Simulation summary

α-AlF<sub>3</sub>(01-12) with an added AlF<sub>3</sub> monomer, reaction Al(HCOO)2* + F* → AlF(HCOO)2(g) at the added Al atom (originally bonded to 5 F), lateral cell area of 1.92 nm²
functional: RPBE//r2SCAN+rVV10
remark: not checked against measurements
etch product desorption energy: 2.21 eV

amorphous HfO<sub>2</sub> (6.7 F nm⁻²), reaction HfCl* + 3 F* → Hf vacancy + HfF3Cl(g) at a top Hf atom (originally bonded to 5 F and 1 O), lateral cell area of 1.19 nm²
functional: HSE06-D3(BJ)//r2SCAN+rVV10
remark: not checked against measurements; one patch of a glass that a learned potential made; the surface is metastable, as it has a lower form
etch product desorption energy: 4.05 eV

bare (0001) surface of α-Al<sub>2</sub>O<sub>3</sub>, reaction AlCl3(PMe3)* + 3 H* (on O) → Al vacancy holding 3 H + AlCl3(PMe3)(g) at a top Al atom (originally bonded to 3 O), lateral cell area of 1.37 nm²
functional: r2SCAN+rVV10
remark: not checked against measurements; a state may be metastable
etch product desorption energy: 2.89 eV

HfF<sub>4</sub>(100) slab, reaction HfCl4* → Hf vacancy + HfCl4(g) at a top Hf atom (originally bonded to 6 F), lateral cell area of 1.52 nm²
functional: ωB97M-V//r2SCAN+rVV10
remark: not checked against measurements; a state may be metastable
etch product desorption energy: 2.49 eV